Computed values

1. divanadium nitride (P-31m), potassium diffusing by the vacancy mechanism, occupying the V lattice site, associated with a missing V atom: r2SCAN net atomic charge of K from Bader analysis, lowest-energy state 0.58 e, magnetic moment of the potassium atom in the minimum-energy configuration 0 μB, relaxation volume Ω_rel of the lowest-energy state 3.9 Å^3, shortest K-N distance in the lowest-energy state 2.48 Å, shortest K-V distance in the lowest-energy state 2.57 Å
2. nickel monosilicide (Pnma), point defect K_Ni: r2SCAN K Bader charge 0.55 e, local magnetic moment on K 0 μB, trace of the relaxation volume tensor 22.4 Å^3, minimum K-Ni distance 2.57 Å, minimum K-Si distance 2.63 Å